Q: What does HSE06 hybrid DFT give for Ti₄CSb₂P (space group No. 164)?
A: The calculated energy gap is 0.0 eV.

Q: What does DFT (PBEsol) give for Cd₃HgS₂Se₂ (space group No. 160) (+3% biaxial strain in (10-10), no Poisson relaxation)?
A: The elastic strain energy is 17.49 meV atom⁻¹ and the mean biaxial stress (tension positive) is 3.299 GPa.

Task: estimate the r²SCAN+SOC result for Ba2SnS4 (space group P21/m).
Answer: formation enthalpy -1.7 eV per atom

Task: estimate the DFT-LDA result for Sc2C (space group P-3m1) (-0.5% biaxial strain in the (0001) plane).
Answer: calculated energy gap 0.0 eV